| crystal | symmetry | method | incompressibility [GPa] | observed |
|---|---|---|---|---|
| tetragonal AgGaAl2Sb2Te2 | P-4m2 | r²SCAN+rVV10 | 53 | - |
| Bi12Ir15Sb5S16 | R3 | r²SCAN+rVV10 | 134 | - |
| Mg5Sn3(CN2)2N6 | R-3m | r2SCAN | 154 | - |
| Ti3Cu5ZnIn | R3m | r2SCAN | 138 | - |
| tetragonal Sc2CuN | P4/nmm | r2SCAN | 130 | - |
| monoclinic CoGeO3 | - | r²SCAN+U | 136 | - |
| GeNb9O9Br20F | Cm | r2SCAN | 18 | - |
| trigonal YZr2Co3Sb2Te | P3m1 | r2SCAN | 127 | - |
| hexagonal K | P63/mmc | r2SCAN | 3 | K (Im-3m): bulk modulus 3.3 GPa (300 K) |
| orthorhombic MgMnF4 | Cmmm | r²SCAN+U | 100 | - |
| monoclinic Cs2CdSnSe4 | C2/c | r²SCAN+rVV10 | 22 | - |
| monoclinic Al6Sb4Te3 | Cc | r²SCAN+rVV10 | 42 | - |
| monoclinic MgZnSi2P4 | Pc | r²SCAN+rVV10 | 86 | - |
| trigonal Sc3N2 | P-3m1 | r²SCAN+D4 | 133 | - |
| orthorhombic In2Al2Bi3As | Cmm2 | r2SCAN | 45 | - |
| TiAg7Cd3Al3B4 | P3m1 | r2SCAN | 111 | - |
| cubic Sc3HfN3 | I-43m | r2SCAN | 166 | - |
| trigonal Mn2TiO6 | P-31m | r²SCAN+U | 243 | - |
| monoclinic InGeTe2 | P21/c | r²SCAN+rVV10 | 15 | - |
| In2TeSe | R3m | r²SCAN+rVV10 | 25 | - |
| TiO2 | C2/m | r2SCAN | 115 | TiO2 (rutile, P42/mnm): bulk modulus 224 GPa |
| DyCuO3 | Pnma | r²SCAN+U | 191 | - |
| orthorhombic KBaPrTeS2 | Cmcm | r²SCAN+rVV10 | 43 | - |
| rhombohedral SrBiFeTiO6 | R3 | r²SCAN+U | 122 | - |
| monoclinic CaHf2N3 | C2/m | r2SCAN | 215 | - |
| tetragonal Zr5Zn4 | I4/mmm | r2SCAN | 111 | - |
| rhombohedral CsF3 | R-3m | r2SCAN | 22 | - |
| rhombohedral SnBiPSe | R3m | r2SCAN | 40 | - |
| trigonal Al5BO5 | P3 | r2SCAN | 127 | - |
| wurtzite-stannite Ag2ZnSnS4 | - | r²SCAN+rVV10 | 64 | - |
| rhombohedral GaAlSiO4 | R3c | r2SCAN | 28 | - |
| LiPtSbS3 | P212121 | r²SCAN+rVV10 | 39 | - |